Simulation summary

## CsRbNiC₂ (P6̄m2)
LDA results
atomic volume: 23.4 Å^3/atom

## Ta₂IrO₆ (P3̄m1)
rMS-RPBEl results
DOS near EF (about ±0.2 eV): 0.498 states/eV per atom

## BaAg₂SiS₃Se (P1)
SG4 results
atomic volume: 22.8 Å^3/atom

## Ti₂RhAl₃ (Cmmm)
r2SCAN results
DOS near EF (about ±0.2 eV): 0.720 states/eV per atom

## MnCo₃Pd₂Ni₂ (P4̄m2)
vdW-DF-cx results
DOS near EF (about ±0.2 eV): 0.973 states/eV per atom
spin polarisation near the Fermi level: -53.15 %
largest atomic spin magnetic moment: 3.460 μB

## BaFe₄O₇ (P6₃/m), +1.5% uniaxial strain along [1-100]
r2SCAN results
remark: not the ground state
net spin moment: 1.67 Bohr magnetons per atom

## Ir₈Ni (I4/mmm), +2% biaxial strain in the (110) plane
SCAN results
DOS near EF (about ±0.2 eV): 0.984 states/eV per atom
strain energy: 21.31 meV atom⁻¹
mean in-plane stress σ∥ (positive = tensile): 12.38 GPa

## Sr2LiAgIn4Si2 (Amm2)
PET-OMat-S (machine-learned potential) results
atomic volume: 24.6 Å^3/atom

## Hf₆FeGa₂ (P6̄2m), at 8 GPa
r2SCAN results
calculated VBM–CBM gap: 0.00 eV

## ordered Ta₀.₁Nb₀.₉ (P4/mmm), +2% biaxial strain in the (001) plane, other dimensions held
r2SCAN results
mean in-plane stress σ∥ (positive = tensile): 7.019 GPa

## Mn₃Au₄In (I4/mmm)
mBEEF results
remark: not the ground state
DOS near EF (about ±0.2 eV): 0.377 states/eV per atom
spin polarisation near the Fermi level: -29.29 %
largest atomic spin magnetic moment: 4.227 μB

## Mn6Te5S (R3), +1.6% uniaxial strain along [11-20], other dimensions held
r2SCAN+rVV10 results
net spin moment: 0.00 Bohr magnetons per atom